Computed values

| crystal | symmetry | functional | mean electron effective mass [m_e] | observed |
|---|---|---|---|---|
| CaPbSe2 | P4/mmm | HSE06 with spin-orbit coupling where it matters | 0.07 | - |
| tolovkite (IrSbS) | P213 | HSE06 with spin-orbit coupling where it matters, over all directions | 1.41 | - |
| rock-salt lead monoselenide | No. 225 | HSE06 with spin-orbit coupling where it matters, over all directions | 0.07 | electron mass = 0.3 m_e (average weighted mass) |
| Sr2MgTeO6 | No. 166 | r²SCAN, without spin-orbit coupling, over all directions | 0.51 | - |
| BiAsO3 | P213 | DFT (r2SCAN) | 2.04 | - |
| SnP2O7 | P63/m | DFT (r2SCAN) | 0.66 | - |
| Sr3InAs3 | No. 62 | r²SCAN+rVV10, without spin-orbit coupling | 0.31 | - |
| disodium selenate (Na2SeO4) | No. 63 | DFT (r2SCAN) | 0.55 | - |